DFT results

At the MACE-MPA-0 (machine-learned potential) level, the (001) surface of MoCoNi2 (space group Cmcm) (6.2 Å film) shows a surface energy γ of 2.3 J/m².
According to PET-OMat-S (machine-learned potential), ErAu4 (space group I4/m, No. 87) has a mean atomic volume of 19 Å³/atom.
According to GGA-PBEsol, a neutral native Mg interstitial in Mg2Cd3Zn3O8 (space group Pm, No. 6) (pure-element reservoirs, 32-atom supercell) has a ΔE_f of -0.5 eV.
At the LDA level, the (100) face of Nb2Al3 (space group C2/m, No. 12) (thickness t = 3.5 Å) shows an electronic density of states near the Fermi level (within about 0.2 eV) of 0.746 states/eV per atom.